Computed values

The reaction HfCp(NMe2)3 → C11H22HfN3* + H* (by C-H scission; HfCp(NMe2)3 = (cyclopentadienyl)tris(dimethylamido)hafnium) at a full inhibitor layer of pyridine (bound by pyridine → C5H4N* + ½ H2; 4.7 per nm²) on clean Cu(111) surface (surface cell area 1.48 nm², p = 10 Pa) was studied in transition-state theory on r2SCAN+rVV10 (remark: not checked against measurements; a product has no bond to the surface, and might desorb; assumes that the H is carried off; the inhibitors move aside, over an unknown barrier; with estimated vibrations), where its log10(r_net / s⁻¹) per site at 150 °C, competing reactions neglected equals -25.8, its log10(r_net / s⁻¹) per site at 250 °C, competing reactions neglected equals -21.4 and its log10(r_net / s⁻¹) per site at 350 °C, competing reactions neglected equals -18.3.
Within transition-state theory on optB88-vdW//r2SCAN+rVV10, the reaction RuO4 → RuO3* + O* at a full inhibitor layer of hexanethiol (bound by HexSH → C6H13S* + ½ H2; 5.7 per nm²) on clean Ru(0001) surface (surface cell area 1.57 nm², p = 10 Pa) (remark: not checked against measurements; each molecule is taken to wait as the bound ion; from a constrained structure, not a true saddle; other bonds change too; the adsorbed precursor is ionized, so this holds only at about one per cell; the inhibitors move aside, over an unknown barrier; the top may be a constrained point on the way into the layer; with estimated vibrations) is found to have a log10(r_net / s⁻¹) per site at 150 °C, competing reactions neglected of -3.4, a log10(r_net / s⁻¹) per site at 250 °C, competing reactions neglected of -1.9 and a log10(r_net / s⁻¹) per site at 350 °C, competing reactions neglected of -1.4.
Within transition-state theory on rev-vdW-DF2//r2SCAN+rVV10, the reaction [C4H10O3P]* + Ru(dmbd)(CO)3 → [C4H10O3P]Ru(dmbd)(CO)2* + CO (Ru(dmbd)(CO)3 = tricarbonyl(2,3-dimethylbutadiene)ruthenium) at a full inhibitor layer of butylphosphonic acid (bound by BuPO3H2 + OH* → PC4H10O3* + H2O; 3.4 per nm²), less one molecule per cell, on a-SiO2 (4.1 OH/nm²) (surface cell area 1.45 nm², p = 10 Pa) (remark: not checked against measurements; a higher saddle may lie on the way; an unconfirmed saddle; one patch of a glass that a learned potential made; the reference layer relaxed to a lower form; the slab has a lower form; with estimated vibrations) is found to have a log10(r_net / s⁻¹) per site at 150 °C, competing reactions neglected of -13.8, a log10(r_net / s⁻¹) per site at 250 °C, competing reactions neglected of -11.3 and a log10(r_net / s⁻¹) per site at 350 °C, competing reactions neglected of -9.7.
Within transition-state theory on optB88-vdW//r2SCAN+rVV10, the reaction O-H* + MoOF4 → O-MoF4(OH)* on Cu2O(100) with 5.6 bridging OH per nm² (a model of copper's native oxide) (1.43 nm² cell, gas at 10 Pa) (remark: r2SCAN+rVV10 missed its lab check on sticking probabilities; an electron probably moves on adsorption; the product can fall back, so it assumes a further step that takes 1 s; with estimated vibrations) is found to have a log10(r_net / s⁻¹) per site at 150 °C, competing reactions neglected of -2.2, a log10(r_net / s⁻¹) per site at 250 °C, competing reactions neglected of -1.8, a log10(r_net / s⁻¹) per site at 350 °C, competing reactions neglected of -2.9 and a log10(r_net / s⁻¹) per site at 450 °C, competing reactions neglected of -4.3.
The reaction O-H* + MoO2Cl2 → O-MoO2Cl* + HCl at a full inhibitor layer of butanethiol (bound by BuSH + OH* → C4H9S* + H2O; 2.7 per nm²) on a-TiO2 (4.1 OH/nm²) (surface cell area 1.46 nm², p = 10 Pa) was studied in transition-state theory on optB88-vdW//r2SCAN+rVV10 (remark: not checked against measurements; an unconfirmed saddle; one patch of a glass that a learned potential made; other bonds change too; the separated products may be too high; with estimated vibrations), where its log10(r_net / s⁻¹) per site at 250 °C, competing reactions neglected equals 4.1, its log10(r_net / s⁻¹) per site at 400 °C, competing reactions neglected equals 3.4 and its log10(r_net / s⁻¹) per site at 550 °C, competing reactions neglected equals 2.7.
The reaction [C4H10O3P]H* + Hf(MeCp)2Me(OMe) → [C4H10O3P]Hf(MeCp)2(OMe)* + CH4 (Hf(MeCp)2Me(OMe) = methoxo(methyl)bis(methylcyclopentadienyl)hafnium) at a full inhibitor layer of butylphosphonic acid (bound by BuPO3H2 → PC4H10O3* + ½ H2; 5.4 per nm²) on clean W(110) surface (surface cell area 1.48 nm², p = 10 Pa) was studied in transition-state theory on rev-vdW-DF2//r2SCAN+rVV10 (remark: not checked against measurements; from a constrained structure, not a true saddle; the final products' energy is unknown; with estimated vibrations), where its log10(r_net / s⁻¹) per site at 150 °C, competing reactions neglected equals -61.4, its log10(r_net / s⁻¹) per site at 250 °C, competing reactions neglected equals -50.7 and its log10(r_net / s⁻¹) per site at 350 °C, competing reactions neglected equals -43.4.
Within transition-state theory on rev-vdW-DF2//r2SCAN+rVV10, the reaction Mo(CO)6 → Mo(CO)5* + CO at a full inhibitor layer of pivalic acid (bound by tBuCOOH + NH2* → C5H9O2* + NH3; 3.4 per nm²), less one molecule per cell, on amorphous Si3N4 with surface densities of 4.3 NH2 and 4.3 NH per nm² (surface cell area 1.16 nm², p = 10 Pa) (remark: not checked against measurements; its edge-sharing tetrahedra may be unusually reactive; one patch of a glass that a learned potential made; the slab has a lower form; with estimated vibrations) is found to have a log10(r_net / s⁻¹) per site at 150 °C, competing reactions neglected of -17.4, a log10(r_net / s⁻¹) per site at 250 °C, competing reactions neglected of -14.2 and a log10(r_net / s⁻¹) per site at 350 °C, competing reactions neglected of -11.9.
Within transition-state theory on rev-vdW-DF2//r2SCAN+rVV10, the reaction Ru(C5H5)* + H2 → RuH* + CpH on hydroxylated monoclinic ZrO2(-111), with 4.5 bridging OH per nm², carrying the product of O-H* + RuCp2 → O-Ru(C5H5)* + CpH (surface cell area 1.33 nm², p = 10 Pa) (remark: not checked against measurements; a lower path may exist; the precursor's own reaction is doubtful; the product can fall back, so it assumes a further step that takes 1 s; with estimated vibrations) is found to have a log10(r_net / s⁻¹) per site at 150 °C, competing reactions neglected of -23.1, a log10(r_net / s⁻¹) per site at 250 °C, competing reactions neglected of -18.1, a log10(r_net / s⁻¹) per site at 350 °C, competing reactions neglected of -14.9 and a log10(r_net / s⁻¹) per site at 450 °C, competing reactions neglected of -13.8.
The reaction Ru(tmm)(CO)3 → Ru(tmm)(CO)2* + CO (Ru(tmm)(CO)3 = tricarbonyl(trimethylenemethane)ruthenium) at a full inhibitor layer of butylphosphonic acid (bound by BuPO3H2 + OH* → PC4H10O3* + H2O; 3.3 per nm²), less one molecule per cell, on a-HfO2 (6.7 OH/nm²) (surface cell area 1.19 nm², p = 10 Pa) was studied in transition-state theory on HSE06-D3(BJ)//r2SCAN+rVV10 (remark: not checked against measurements; an unconfirmed saddle; one patch of a glass that a learned potential made; with estimated vibrations), where its log10(r_net / s⁻¹) per site at 150 °C, competing reactions neglected equals -17.0, its log10(r_net / s⁻¹) per site at 250 °C, competing reactions neglected equals -13.8 and its log10(r_net / s⁻¹) per site at 350 °C, competing reactions neglected equals -11.7.
The reaction Ru(EtCp)2 → C14H17Ru* + H* (by C-H scission, on the surface's metal atoms; Ru(EtCp)2 = bis(ethylcyclopentadienyl)ruthenium) at a full inhibitor layer of methanethiol (bound by MeSH → CH3S* + ½ H2; 6.2 per nm²), less one molecule per cell, on pristine TiN(100) (surface cell area 1.78 nm², p = 10 Pa) was studied in transition-state theory on optB88-vdW//r2SCAN+rVV10 (remark: not checked against measurements; a higher saddle may lie on the way; assumes that the H is carried off; with estimated vibrations), where its log10(r_net / s⁻¹) per site at 150 °C, competing reactions neglected equals -21.5, its log10(r_net / s⁻¹) per site at 250 °C, competing reactions neglected equals -17.6 and its log10(r_net / s⁻¹) per site at 350 °C, competing reactions neglected equals -14.9.
The reaction O-H* + Ru(tmm)(CO)3 → O-Ru(CO)3(tmm·H)* (Ru(tmm)(CO)3 = tricarbonyl(trimethylenemethane)ruthenium) at a full inhibitor layer of aniline (bound by aniline + OH* → C6H6N* + H2O; 4.5 per nm²), less one molecule per cell, on a-Al2O3 (7.2 OH/nm²) (surface cell area 1.11 nm², p = 10 Pa) was studied in transition-state theory on rev-vdW-DF2//r2SCAN+rVV10 (remark: not checked against measurements; a surface atom is drawn up, over an unknown barrier; from a constrained structure, not a true saddle; one patch of a glass that a learned potential made; the final products' energy is unknown; the slab has a lower form; with estimated vibrations), where its log10(r_net / s⁻¹) per site at 150 °C, competing reactions neglected equals -40.3, its log10(r_net / s⁻¹) per site at 250 °C, competing reactions neglected equals -32.9 and its log10(r_net / s⁻¹) per site at 350 °C, competing reactions neglected equals -27.9.
Within transition-state theory on rev-vdW-DF2//r2SCAN+rVV10, the reaction C4H9S* + H2O → BuSH + OH* at a full inhibitor layer of butanethiol (bound by BuSH → C4H9S* + ½ H2; 5.9 per nm²) on clean Mo(110) surface (surface cell area 1.54 nm², p = 10 Pa) (remark: r2SCAN+rVV10 missed its lab check on layers' densities and losses; a higher saddle may lie on the way; the loss may only thin the layer) is found to have a log10(r_net / s⁻¹) per site at 150 °C, competing reactions neglected of -10.4, a log10(r_net / s⁻¹) per site at 250 °C, competing reactions neglected of -7.1, a log10(r_net / s⁻¹) per site at 350 °C, competing reactions neglected of -4.9 and a log10(r_net / s⁻¹) per site at 450 °C, competing reactions neglected of -3.4.
The reaction [C2H5O]* + HfCl4 → Cl* + [C2H5O]HfCl3 at a full inhibitor layer of ethanol (bound by EtOH → C2H5O* + ½ H2; 5.4 per nm²), less one molecule per cell, on bare Co(0001) (1.47 nm² cell, gas at 10 Pa) was studied in transition-state theory on r2SCAN+rVV10 (remark: not checked against measurements; from a constrained structure, not a true saddle; other bonds change too; the reference layer relaxed to a lower form; the top may be a constrained point on the way into the layer; with estimated vibrations), where its log10(r_net / s⁻¹) per site at 150 °C, competing reactions neglected equals 0.3, its log10(r_net / s⁻¹) per site at 250 °C, competing reactions neglected equals 0.4 and its log10(r_net / s⁻¹) per site at 350 °C, competing reactions neglected equals 0.5.
The reaction [C6H6N]* + HfCl4 → Cl* + [C6H6N]HfCl3 at a full inhibitor layer of aniline (bound by aniline + OH* → C6H6N* + H2O; 2.7 per nm²), less one molecule per cell, on amorphous MoO3, OH coverage 4.1 nm⁻² (native MoOx model) (surface cell area 1.46 nm², p = 10 Pa) was studied in transition-state theory on optB88-vdW//r2SCAN+rVV10 (remark: not checked against measurements; a structure isn't fully relaxed; no saddle was found; one patch of a glass that a learned potential made; the products lie above the transition state; with estimated vibrations), where its log10(r_net / s⁻¹) per site at 150 °C, competing reactions neglected equals -10.6, its log10(r_net / s⁻¹) per site at 250 °C, competing reactions neglected equals -5.3 and its log10(r_net / s⁻¹) per site at 350 °C, competing reactions neglected equals -3.4.
Within transition-state theory on optB88-vdW//r2SCAN+rVV10, the reaction Mo(CO)5* + H2 → Mo(CO)4(H2)* + CO on amorphous Ta2O5 with 4.7 OH groups per square nanometer and the Mo(CO)5 adsorbate left when Mo(CO)6 reacts and CO leaves (surface cell area 1.27 nm², p = 10 Pa) (remark: not checked against measurements; one patch of a glass that a learned potential made; the adsorbed and transition states count from slightly different forms of the surface; the ligand could probably leave far faster unaided; the reference surface relaxed to a lower form; the saddle may be that of another motion; the slab has a lower form) is found to have a log10(r_net / s⁻¹) per site at 150 °C, competing reactions neglected of -5.8, a log10(r_net / s⁻¹) per site at 250 °C, competing reactions neglected of -3.6, a log10(r_net / s⁻¹) per site at 350 °C, competing reactions neglected of -2.1 and a log10(r_net / s⁻¹) per site at 450 °C, competing reactions neglected of -1.0.